Calculated properties

crystal; space group; method; remark; calculated Eg [eV]; lab value
AsPtU; #194; DFT (r2SCAN); -; 0.00; -
BeF6Th; #225; r2SCAN0; -; 10.26; -
K2LiP2Sc; #49; HSEsol; -; 1.93; -
TlMgCl3; Pnma; hybrid DFT (HSE06); -; 3.69; -
Nb3Ti; #225; DFT (r2SCAN); -; 0.00; -
LiLu5O12Ti2; #2; r2SCANh; -; 4.68; -
ordered Hg0.75Zn0.25Br; #2; r2SCAN+D4; -; 1.97; -
ordered CsGa0.5Al0.5H3; #12; hybrid DFT (HSE06); -; 1.47; -
MgBe2O3; Cmc21; r2SCAN0; -; 8.59; -
YAuTe2; C2/m; hybrid DFT (HSE06); -; 1.49; -
LiBeF3; C2; DFT (r2SCAN); -; 8.46; -
KO4OsRb2; #139; DFT (r2SCAN); -; 0.41; -
tavorite-type FeHO5S; #15; r2SCAN+U; -; 2.77; -
Cs2Li2Hg3S5; Cm; hybrid DFT (HSE06); -; 1.84; -
CsRbI2; R-3m; hybrid DFT (HSE06); -; 4.84; -
SrSc2O4; Pnma; DD-r2SCANH with spin-orbit coupling; -; 6.18; -
BiAs2Te3I3; P31m; G0W0 with spin-orbit coupling; -; 1.00; -
Ba3Al8; Immm; DFT (r2SCAN); -; 0.00; -
NaLaTiReO6; P21; DFT (r2SCAN); -; 0.52; -
RbTe; P-62m; hybrid DFT (HSE06); -; 1.18; -
PbAl2Te4; I422; DD-r2SCANH with spin-orbit coupling; -; 0.76; -
TlPrHgTe3; Pnma; hybrid DFT (HSE06); 4f levels left out; 1.65; -
Li3VS4; P-43m; hybrid DFT (HSE06); -; 3.00; -
CuInSe4Sn; #82; HSEsol; -; 1.31; CuInSe4Sn (tetragonal): band gap 0.71 eV